linnaeite (Co3S4), evaluated at temperature T = 300 K by r²SCAN -> median phonon mean free path for heat conduction 170 nm, median group velocity vg of the heat carriers 3.5 km s⁻¹, κ-weighted median phonon relaxation time 40 ps
Ba4ZrSe6 in R-3c, #167, evaluated at temperature T = 600 K by r2SCAN+rVV10 -> median phonon mean free path for heat conduction 9.7 nm, median group velocity vg of the heat carriers 1.9 km s⁻¹, κ-weighted median phonon relaxation time 4.3 ps
Cu2MoO5 in C2/m, #12, evaluated at temperature T = 300 K by r²SCAN -> median phonon mean free path for heat conduction 11 nm, median group velocity vg of the heat carriers 2.5 km s⁻¹, κ-weighted median phonon relaxation time 4.2 ps
Ba2InNbO6 in Fm-3m, at 300 K by r²SCAN -> median phonon mean free path for heat conduction 9.0 nm, median group velocity vg of the heat carriers 3.2 km s⁻¹, κ-weighted median phonon relaxation time 4.5 ps